Simulation summary

the study of doping limits (r2SCAN+rVV10, against HSE06's band edges) gives KNa3Ga4Se6 [C2/m] an n-type dopability limit below the conduction-band minimum (CBM) of 0.21 eV and an EF − EV at the p-type doping limit of -0.47 eV.

r2SCAN, against HSE06's band edges gives interstitial Li in Mg2ZrO4 [C2/m] a donor energy level below the bottom of the conduction band of 1.07 eV and an energy separation between the deepest defect level and the nearest band edge of 1.07 eV.

r²SCAN gives In2TeSe4 [I4/m, #87] a magnetic moment per atom of 0.0 μ_B/atom.

r²SCAN gives a (11-1) slab of Sr2Ir2Ge [C2/c, #15] a meta-GGA (r2SCAN) adsorption energy for *O of -1.33 eV, a meta-GGA (r2SCAN) adsorption energy for *C of 1.73 eV and a carbon adsorption energy minus oxygen adsorption energy with the r2SCAN meta-GGA functional of 3.054 eV.

a fit to the RPA's screening (on r2SCAN's bands) gives Na3Sr2TaO6 [Fddd] a screening parameter of 1.34 Å⁻¹.

r2SCAN+rVV10 predicts that Nb2AlB6 [P6/mmm, #191] has a mean atomic volume of 9 Å3/atom.

r²SCAN gives Sr2AlWO6 [Fm-3m, #225] a formation energy of -3.0 eV per atom.

r²SCAN predicts that the (021) surface of PdV47N24 [Cm] has a surface formation energy of 2.7 J/m².

r²SCAN predicts that the (0001) surface of Mn3Fe2Ge3 [P63/mcm] has a WF of 4.1 eV.

r2SCAN+U predicts that CaV2O4 [P2_1/c, #14] has an E_f(V_O) at the surface of 4.90 eV.

r²SCAN gives Ti3Ga4 [P2/m] (remark: the magnetic order is undecided) a magnetic moment per atom of 0.0 μ_B/atom.

r²SCAN gives a (010) slab of KCu2NbS4 [Ama2, #40] a surface formation energy of 0.1 J/m².

OFR2 predicts that ZrOsP [Pnma, #62] has a mean atomic volume of 15 Å3/atom.

r²SCAN predicts that TmCuAl [P-62m, #189] has a formation energy of -0.5 eV per atom.

r2SCAN+rVV10 gives CeCoSb2 [P4/nmm] a mass density of 8.04 g/cc, an energy above the convex hull of competing phases of 42 meV/atom, an E_coh of 4.42 eV per atom and a density of states at the Fermi level of 0.96 per eV per atom.

r²SCAN gives Ba5Au2O8 [I4/mmm, #139] (spin polarization neglected) a formation energy of -2.1 eV per atom.